## ordered Ba0.5Sr0.5F2 in P4/mmm
r²SCAN results
ΔHf: -4.20 eV/atom

## BaLu2Hf4S12 in P1, no spin
r2SCAN+rVV10 results
ΔHf: -2.02 eV/atom